Computed values

- zirconium(IV) molybdate (space group P-3m1): HSE06+D3(BJ) calculated energy band gap 4.74 eV